First-principles data

At the r2SCAN meta-GGA level, ScAlB$_2$N$_4$ in Pm shows a calculated bandgap energy of 2.36 eV.
According to optB86b-vdW, a nanosheet of AsPTe$_3$ in C2/m (3 monolayers) has a calculated bandgap energy of 0.32 eV.
According to DFT-LDA, PbGeSSe(100) in Pmn2$_1$ (slab thickness = 4.1 Å) has a calculated bandgap energy of 1.04 eV.
At the HSE06@PBE level, MgBe$_2$As$_2$(11-20) in P-3m1 (slab thickness = 15.1 Å) shows a calculated bandgap energy of 1.25 eV.
According to HSE06 hybrid DFT, a nanosheet of Bi$_2$Sb$_2$Te$_5$Se has a calculated bandgap energy of 1.14 eV.
At the DFT (PBEsol) level, Sn$_3$Ge$_2$ in Cm shows a calculated bandgap energy of 0.00 eV.
At the r2SCAN meta-GGA level, the (010) surface of InGaAl2P4 in Cm (5.9 Å film) shows a calculated bandgap energy of 0.77 eV.
According to r2SCAN meta-GGA, a nanosheet of InGaS$_2$ in P6$_3$mc (number of layers: 1) has a calculated bandgap energy of 2.45 eV.